Within PBEsol ΔSCF on r2SCAN+rVV10 geometries, a surface Al atom (bonded to 3 O, and to N of the adsorbate; 0.4 Å above the adsorbate-free surface's top heavy atom) beside intact adsorbed NH on bare (0001) surface of α-Al2O3 (coverage 0.73 per nm²) (remark: its calibration, in a metal, may not carry over) is found to have a BE(Al 2p3/2) relative to E_vac of the surface prior to adsorption (single-line experimental calibration) of 78.52 eV. Within PBEsol, the cobalt impurity atom on the (100) facet of copper (#225) (unreconstructed, with the step along [011], on the vicinal (9 -1 1) surface with terraces 11.4 Å wide, one Co per 7.6 Å of step, with Co as an adatom on the terrace) is found to have a perpendicular distance d_⊥ above the bulk-terminated terrace of 1.43 Å and a nearest Co–Cu separation of 2.33 Å. the aqueous oxidation of the Ge-Ge bond of Ge(OGeH3)(GeH3)2-GeH3 (a cluster model of germanium under its native oxide) by HO2⁻ (3 further explicit waters, etchant at 1 mol/L, multistep oxidation) was studied in ωB97M-V/SMD//B3LYP-D4 (remark: this method missed its lab check), where its Gibbs free energy of the reactant complex relative to the separated reactants at 25 °C equals 15.1 kJ mol⁻¹, its Gibbs energy of the addition intermediate at 25 °C measured from the isolated reactants equals 12.8 kJ mol⁻¹, its ΔG(TS2) vs. separated reactants (Ge–O forming, Ge–Ge and O–O breaking, 25 °C) equals 80.0 kJ mol⁻¹ and its G_rel of the product complex (25 °C, reference: infinitely separated reactants) equals -344.4 kJ mol⁻¹. Within ωB97M-V//r2SCAN+rVV10, the etch reaction CuCl(s) + H(Me2amd)(g) → Cu(Me2amd)(g) + HCl(g) (Me2amd = N,N'-dimethylacetamidinate) of bulk CuCl (F-43m) (remark: only r2SCAN+rVV10 has a lab check's verdict) is found to have an overall ΔE per removed atom of 3.35 eV. rocksalt-structured Zn0.67Mg0.33O with substitutional Ca at a cation fraction of 8.33% (stress-free, one quasi-random Zn28Mg16Ca4O48 cell) was studied in LDA (remark: not checked against measurements), where its a-axis length equals 4.241 Å. Within r2SCAN, the H_i-Ta_Zr associate in monoclinic zirconium(IV) oxide (#14) (in its lowest form at each charge) (remark: the supercell may bias an open shell's anisotropy; not checked against measurements) is found to have a minimum eigenvalue of the elastic dipole tensor P(q = -1), electron chemical potential at the VBM (positive for a defect that expands the host) of -5.4 eV, a P_2 (principal elastic dipole components ordered P_1 ≤ P_2 ≤ P_3, positive = expansive), q = -1, E_F = E_VBM of 0.2 eV and a largest principal value of the elastic dipole tensor in charge state -1 with the Fermi level at the VBM (positive for lattice expansion) of 4.1 eV. Within r2SCAN, one additional C atom incorporated in an amorphous Al60Ti40 matrix (in one cell, at the highest saddle of the easiest endless path, with nearby atoms Ti 1.97, Ti 1.97, Ti 2.00, Al 2.07 Å away) (remark: a learned potential made the glass) is found to have a C partial volume (approx.) of 7.8 Å^3, a Δμ_cell from adding C of -2.25 μ_B and a largest displacement of any host atom (here Ti) of 0.35 Å. An O atom (bonded to Ti of the surface) of adsorbed atomic O on TiN(111), with a full layer of NH in the places of the next N (coverage 1.08 per nm²) was studied in r2SCAN+rVV10 (remark: an idealized termination; a bond of the surface opens), where its d(O–Ti_surf) equals 1.64 Å and its vertical distance above the highest heavy atom of the adsorbate-free surface equals 2.4 Å. Within DLPNO-CCSD(T)/CBS//B3LYP-D4 plus ωB97M-V/SMD solvation with no outer waters, the formation of [Hg(NH2OH)2(H2O)3]²⁺ from [Hg(NH2OH)(H2O)5]²⁺ and NH2OH with release of 2 H2O in aqueous solution (ligand, in any protonation state: hydroxylamine) (remark: the same calculation in ωB97M-V/SMD missed its lab check; the method's mean absolute error on like measurements is 9.5 log units) is found to have a log10 of the stability constant at 25 °C of 10.3. Within PBEsol, the band of the O-H stretch of weakly hydrogen-bonded OH bonded to Si (one mode per cell) at the reacting site after the step O-H* + O-Si(nPr)Cl2* → (O)2Si(nPr)Cl* + HCl (earlier: Si(nPr)Cl3 binds at O-H and loses Cl as HCl) on a-SiO2 (4.1 OH/nm²) (1.5 nm² cell) (remark: such values missed their lab check in r2SCAN+rVV10; one small patch, and a learned potential made the glass; the product may have lower forms) is found to have a harmonic normal-mode frequency of 3606 cm^-1. AlCl3 adsorbed on Al-terminated γ-TiAl(110) precovered with 4.4 N(CH3)2 per nm² (1.37 nm² cell) was studied in RPBE//rev-vdW-DF2 (remark: the same calculation in rev-vdW-DF2 missed its lab check on clean surfaces; the surface itself rearranges; the layer rearranges into a higher form than its reference, and a lower one may exist; it binds differently on the clean surface), where its adsorption energy difference from the bare surface (positive if weaker) equals 1.75 eV. Within optB86b-vdW, a bilayer of HfSSe (Se-Hf-S from the bottom) on GaSe in AbbA AbC stacking (sites lettered from the bottom, anions in capitals, strained to a common lattice) (remark: not checked against measurements; sensitive to the choice of valence shells) is found to have an E − E(AbbA BcA) of 73.53 meV per unit cell and an interlayer separation measured between the facing planes of atoms of 3.740 Å. An N atom (bonded to 1 Al at 1.92 Å and 3 Ga at 1.94 to 1.97 Å; 3.2 Å from the defect's centre; 1.0 Å into the Al0.25Ga0.75N from the interface at the Ga face (0001) of GaN) at an N vacancy (charge +1; 1.6 Å into the GaN from the interface at the Ga face (0001) of GaN) in a stack of coherently strained Al0.25Ga0.75N on GaN(0001) was studied in r2SCAN ΔSCF on HSE06 geometries (remark: atoms' shifts narrowly missed their lab check; one small model of the interface; the alloy is an ordered stand-in; includes this model's interface dipole), where its N 1s binding energy minus its average over interior sites of the GaN without the defect equals 0.38 eV. adsorbed atomic H on Ni/Si-terminated, (111)-oriented NiSi predosed with O to a coverage of 13.0 × 10¹⁴ atoms/cm² (1.16 nm² cell) was studied in rev-vdW-DF2 (remark: the surface itself rearranges; the layer rearranges into a lower form than its reference; an adsorbed state may be short-lived; the layer has a lower arrangement that the search missed; may include a further rebuilding of the surface), where its nearest-neighbour H_ads–Ni_surf distance equals 1.55 Å and its nearest-neighbour H_ads–Si_surf distance equals 1.71 Å. Within HSE06, Cl_Si in elemental silicon (charge 0, spin 1/2, about C1 symmetry, nucleus: Si with 3 Si at 2.30 to 2.31 Å, 4.35 Å from the atom with the most spin) (remark: may be spin-contaminated; rough, as it's sensitive to the k-mesh; the isotropic part lacks core polarization) is found to have a ²⁹Si principal hyperfine coupling constant (smallest in magnitude) of -123 MHz, a ²⁹Si principal hyperfine coupling constant (intermediate in magnitude) of -124 MHz and a largest-magnitude principal value of the ²⁹Si hyperfine tensor of -282 MHz. An O atom (neighbours Ga at 1.80 Å (which has 4 O), Ga at 1.90 Å (4 O), In at 2.20 Å (5 O); 2.41 Å from the defect) at interstitial H (charge -1; as H on metal; nearest metals Ga at 1.7 Å, In at 1.9 Å, In at 2.4 Å, Ga at 2.9 Å and Ga at 3.4 Å) in amorphous oxide of In and Ga in the atomic ratio 1:2 was studied in r2SCAN (remark: not checked against measurements; a learned potential made the glass; usually not the lowest form at this charge; without the cell's charged background, about 0.2 eV higher per unit of positive charge; with the core hole its sign may differ), where its O 1s XPS binding energy shift (initial-state approximation) referenced to the mean of all O sites in the defect-free film equals -0.42 eV and its ΔE_B(O 1s, initial state) with respect to the same site in the defect-free cell equals -0.97 eV. Within HSE06 ΔSCF on r2SCAN+rVV10 geometries, a surface Si atom (bonded to 3 N, and to F of the adsorbate; 0.2 Å below the adsorbate-free surface's top heavy atom; Si-N 1.68 to 1.77 Å, Si-adsorbate F 1.57 Å; one of 3 alike) beside reacted octafluorocyclobutane (split into C4F5 (on N and Si) and 3 × F (on Si)) on clean (0001) surface of β-Si3N4 (coverage 0.67 per nm²) (remark: its lab check passed, but had no case like this; the surface is metastable, as it has a lower form; other products may be lower) is found to have a BE(Si 2p3/2) relative to E_vac of the surface prior to adsorption (single-line experimental calibration) of 107.29 eV and a ΔE_B(Si 2p3/2) relative to the substrate line of 0.48 eV. Within PBE0-D3(BJ)//ωB97X-D3(BJ), the association complex formed by Al(CH3)2Cl and SiH(CH3)3 in the gas phase before they exchange ligands to yield AlH(CH3)2 and SiCl(CH3)3 (singlet) (remark: not checked against measurements) is found to have a relative enthalpy ΔH at 298 K (isolated reactants taken as zero) of -42.8 kJ mol⁻¹. Within r2SCAN+rVV10, antipolar orthorhombic Hf0.5Zr0.5O2 (space group Pbca) with an anion-site N fraction of 3.12% and a compensating O-site vacancy fraction of 1.56% (clamped to the polar phase's (001) plane at 0% biaxial strain, in its own lowest orientation, one quasi-random Hf16Zr16O61N2 cell) (remark: not checked against measurements) is found to have a smallest pseudocubic lattice constant of 5.042 Å, an intermediate edge length of the pseudocubic cell of 5.074 Å and a largest pseudocubic lattice parameter of 5.247 Å. Within LDA, P21/c-phase Hf0.5Zr0.5O2 with an uncompensated oxygen-vacancy concentration of 3.12% of oxygen sites (clamped to the polar phase's (111) plane at 0% biaxial strain, in its own lowest orientation, one quasi-random Hf16Zr16O62 cell) (remark: not checked against measurements; the monoclinic phase is strongly distorted) is found to have an energy above the polar Pca2_1 film of 65.4 meV per formula unit. I adatom on Ir(111) with 2.5 Me-amd per nm² preadsorbed (1.61 nm² cell, Me-amd: N,N'-dimethylacetamidinate) was studied in rev-vdW-DF2 (remark: this method missed its lab check on clean surfaces), where its ΔE_ads (negative for stable adsorption) equals -2.98 eV. Within ωB97M-V//ωB97X-D3(BJ), gaseous MoCl5(hmds) (name: (bis(trimethylsilyl)amido)pentachloromolybdenum) (remark: not checked against measurements; far from the other functionals) is found to have an electron affinity (vertical) of 3.86 eV, an EA_adiab of 4.45 eV and a vertical detachment energy (VDE) of the anion of 4.73 eV. Within HSE06, Bi_P in gallium monophosphide (remark: spin-orbit coupling matters here, and is left out) is found to have a (+1/0) level relative to the valence band maximum of 0.14 eV and a (+1/0) level's depth below the conduction band minimum of 2.12 eV. Experiment gives GaP (F-43m) a defect level above the valence band of 0.05 eV (for Bi, isoelectronic donor, Bi on P site). [Zr(C2H3O3)(OH)(H2O)5]2+ (solvent: water) (dodecahedral, singlet, ligand bound by 1 alcohol OH and 1 carboxyl O, protonated at coordinated alcohol O; ligand, in any protonation state: glycolate) was studied in ωB97M-V/SMD//B3LYP-D4 with no outer waters, where its Zr-O(carboxyl) bond order (Wiberg) equals 0.56, its Wiberg bond index between Zr and the ligand's alcohol OH equals 0.35, its Wiberg bond order of the Zr–hydroxide bond equals 0.94, its min. Zr–O(aqua) Wiberg bond order (WBO) equals 0.29 and its largest Zr–water Wiberg bond order equals 0.36.